Calculated properties

rev-vdW-DF2//r2SCAN+rVV10 predicts that the reaction Ru(tmm)(CO)3 → Ru(tmm)(CO)2* + CO* (Ru(tmm)(CO)3 = tricarbonyl(trimethylenemethane)ruthenium) at a full inhibitor layer of 1,3-dimethylimidazol-2-ylidene (bound by IMe → C5H7N2* + ½ H2; 3.4 per nm²), less one molecule per cell, on bare TiN(100) (1.78 nm² cell) (remark: not checked against measurements; a higher saddle may lie on the way; an unconfirmed saddle; its electronic state is in doubt) has a ΔE‡ relative to the separated reactants of 0.92 eV, an activation barrier from the adsorbed state of 1.47 eV and an inhibitor-induced shift in transition-state energy (inhibited minus uninhibited surface, each at its best site) of 1.22 eV.
ωB97M-V//r2SCAN+rVV10 gives the reaction NH2* + HexSH → C6H13S* + NH3 (HexSH = hexanethiol) on a-Si₃N₄ with 4.3 NH₂/nm² and 4.3 NH/nm² (supercell area of 1.16 nm²) (remark: not checked against measurements; its edge-sharing tetrahedra may be unusually reactive; one patch of a glass that a learned potential made; the slab has a lower form) a reaction energy from the separated reactants to the adsorbed products of -0.97 eV and a desorption energy of the gaseous by-product of 0.54 eV.